First-principles data

formula; space group; case; method; result
Ga5In2Sb7; Cm, #8; -; DFT-HSE06; formation energy -0.2 eV/atom
W3NbTa2; Cmmm, #65; -; DFT-HSE06; calculated band gap 0.0 eV
Ti2NbBa3O9; P-3m1, #164; neutral antisite niobium on the titanium sublattice, 30 atoms per supercell; MS-PBEl; density of states within about 0.4 eV of the Fermi level 0.219 states/eV per atom
Sr4Mg3Ag; P4/mmm; (110) surface, 11.4 Å film; DFT-r2SCAN; "mean distance to the nearest neighbour 3.387 Å; distance between the film's outermost nuclei 9.386 Å; shortest distance between two atoms 3.230 Å"